RPBE//r2SCAN+rVV10 gives the etch step *Ti + *OH + HF(g) → *Ti-F + H2O(g) (HF turning OH into H2O; once the site has reacted with 1 HF) on unmodified anatase TiO₂(001) (A = 1.28 nm² per surface cell) (remark: not checked against measurements; a barrierless path may exist; a better way to the gas may need less; a higher saddle may lie on the way; no saddle was found) an activation barrier from the start of the path of 1.14 eV.